Computed values

Compound & Symmetry & Case & Theory & Remark & Energy of formation [eV per atom] \\
\hline
Pd2GeSi & Pmn21 & - & DFT-PBEsol & - & -0.6 \\
Cr$_{3}$MnS$_{4}$ & No. 10 & - & PET-OMat-S (machine-learned potential) & not the ground state & -0.5 \\
Sc3YBN5 & R3m, #160 & - & RPBE & doubtful: it includes the strain energy of another functional's geometry & -0.9 \\
YAgOTe & No. 156 & - & MACE-MPA-0 (machine-learned potential) & doubtful: it relaxed to a cell whose proportions differ from the given one's by over 8% & -1.4 \\
ZrTiVN3 & P-3m1 & P-3m1 order with 33% unlike pairs & rev-vdW-DF2 & doubtful: it includes the strain energy of another functional's geometry & -1.7 \\
CrPS$_{3}$ & No. 12 & - & DFT (LDA) & doubtful: it includes the strain energy of another functional's geometry & -0.5 \\
W$_{3}$MoS$_{8}$ & No. 6 & - & DFT-r2SCAN & doubtful: it includes the strain energy of another functional's geometry & -0.7 \\
Sn$_{2}$Te$_{3}$Se & No. 166 & - & DFT-r2SCAN & - & -0.2 \\
Re3MoS5Se3 & Pm & - & LAK & doubtful: it includes the strain energy of another functional's geometry & -0.4 \\
ZnSn$_{2}$O$_{5}$ & No. 63 & - & MACE-MPA-0 (machine-learned potential) & - & -1.7 \\
Ru$_{4}$GeC$_{3}$ & No. 160 & - & vdW-DF-C09 & doubtful: it includes the strain energy of another functional's geometry & 0.5 \\
Nb$_{5}$Mn$_{5}$Si$_{6}$ & No. 157 & - & DFT-PBEsol & doubtful: it includes the strain energy of another functional's geometry & -0.5 \\
Na$_{2}$NbBiO$_{6}$ & No. 148 & - & DFT-PBEsol & - & -1.9 \\
HfMoCN & No. 156 & - & PET-OMAD-S (machine-learned potential) & - & -0.7 \\
Pb$_{6}$SnS$_{7}$ & No. 148 & - & rSCAN & doubtful: it includes the strain energy of another functional's geometry & -0.6 \\
Na$_{2}$TaNbO$_{6}$ & No. 146 & - & SevenNet-0 (machine-learned potential) & - & -2.6 \\
Sc$_{2}$PCl & No. 69 & - & DFT-PBEsol & - & -1.2 \\
SnReTe$_{4}$ & No. 187 & - & PET-OMat-S (machine-learned potential) & doubtful: it includes the strain energy of another functional's geometry & 0.1 \\
CrTiCN & Pmmm & - & PET-OMat-S (machine-learned potential) & - & -0.7 \\
Pt2SSe3 & - & sheet & PET-OMAD-S (machine-learned potential) & - & -0.4 \\
TiTaRuCu & F-43m & - & DFT-PBE & - & -0.2 \\
Ta$_{4}$Nb$_{2}$N$_{3}$ & No. 8 & - & DFT-r2SCAN & - & -1.1 \\
InGa$_{2}$Al$_{2}$As$_{5}$ & No. 44 & - & DFT-PBE & - & -0.4 \\
Co$_{2}$RuNi & No. 65 & - & MACE-MPA-0 (machine-learned potential) & - & 0.2 \\